thermal ALD of Ir on Ir(100) using Ir(C2H4)2(acac) and NH3, doses: 10 Pa for 2 s then 100 Pa for 10 s, with 5 s purges, acac: acetylacetonate by a mean-field microkinetic model on optB88-vdW//rev-vdW-DF2 (worse than guessing on published processes) (remark: this model missed its lab check; the precursor already loosens a ligand as it lands; the model has no sink for the precursor's carbon, so any that stays limits growth; saturation is unsure, as dense layers rebuild the surface; no growth of Ir, with solid C favoured; that may be false, as this functional puts deposition too far uphill; the cycles swing, perhaps falsely, and their mean is taken) => net Ir atom uptake per ALD cycle at 300 °C 0.055 atoms/nm²